DFT results

PdBrCl (R-3, no. 148); HSE06 hybrid DFT; calculated least direct gap 2.38 eV